Simulation summary

Task: estimate the r2SCAN result for orthorhombic Pt5Cu3 in Cmmm.
Answer: enthalpy of formation -0.14 eV/atom

Q: What does PBEsol give for cubic Ru6CoIr in Pm-3?
A: The enthalpy of formation is 0.39 eV/atom.